AuMnSb [No. 119] by r²SCAN → E<sub>f</sub> -0.2 eV/atom
MoFeCuIn [No. 99] by PBEsol → E<sub>f</sub> 0.3 eV/atom
Pb<sub>2</sub>HfZrO<sub>6</sub> [No. 123] by PBEsol (remark: doubtful: it includes the strain energy of another functional's geometry) → E<sub>f</sub> -2.6 eV/atom
Sr<sub>3</sub>Ir<sub>2</sub>NiO<sub>9</sub> [No. 194] by PBE+U → E<sub>f</sub> -2.0 eV/atom
NbWS3Se [P3m1] by LDA (remark: doubtful: it includes the strain energy of another functional's geometry) → E<sub>f</sub> -1.0 eV/atom
InGaO3 [R3c] by PBE (remark: doubtful: it includes the strain energy of another functional's geometry) → E<sub>f</sub> -1.6 eV/atom
MgGeO2 [Pm] by r²SCAN (remark: doubtful: it includes the strain energy of another functional's geometry) → E<sub>f</sub> -1.9 eV/atom
GaBN<sub>2</sub> [No. 25] by PET-MAD-S 1.6 (machine-learned potential) (remark: doubtful: it includes the strain energy of another functional's geometry) → E<sub>f</sub> -0.6 eV/atom
LuYO<sub>3</sub> [No. 156] by PW91 → E<sub>f</sub> -3.5 eV/atom
Cu<sub>3</sub>Au<sub>3</sub>Sn<sub>2</sub> [No. 38] by r2SCAN+rVV10 (remark: doubtful: it includes the strain energy of another functional's geometry) → E<sub>f</sub> 0.0 eV/atom
GaAlP<sub>2</sub> [No. 115] by LDA → E<sub>f</sub> -0.5 eV/atom
SnGe4SiN8 [R3m] by LDA (remark: doubtful: it includes the strain energy of another functional's geometry) → E<sub>f</sub> -0.4 eV/atom